At the DFT-r2SCAN level, GeSi (P-3m1, No. 164) shows a computed rate of change of the minimum vertical gap with the natural logarithm of volume of -3.20 eV and a modulus of hydrostatic compression of 84.5 GPa.